Calculated properties

amorphous Si3N4 with 4.3 F and 4.3 NH per nm², etch step (*N)3SiF + HF(g) + HF(g) → (*N)2SiF2 + *NH + HF(g) (HF breaking the Si-N back bond, with a second HF as the proton's relay), at the Si that starts bonded to F at 1.58, N at 1.73, N at 1.77 and N at 1.80 Å, whose 1.80 Å bond breaks, 1.16 nm² cell | HSE06-D3(BJ)//r²SCAN+rVV10 (remark: not checked against measurements; one patch of a glass that a learned potential made; one site of one small amorphous model; the surface is metastable, as it has a lower form) | co-adsorption energy of the two reactant molecules (negative if bound): -1.07 eV
α-cristobalite SiO₂(101) slab terminated by 4.9 single Si–OH groups per nm² of surface, etch step (*NH)2(*O)SiF + HF(g) + H2O(g) → (*NH)2SiF2 + *OH + H2O(g) (HF breaking the Si-O back bond, with H2O as the proton's relay; NH in place of two of the site's O neighbours), 1.63 nm² slab model | HSE06-D3(BJ)//r²SCAN+rVV10 (remark: not checked against measurements) | co-adsorption energy of the two reactant molecules (negative if bound): -1.23 eV | ΔE (separated reactants → separated products): 0.00 eV | ΔE on going from isolated reactants to isolated products at the preferred site among those tested: -0.10 eV | ΔE (separated reactants → adsorbed products): -0.72 eV | desorption energy E_des of the volatile product: 0.72 eV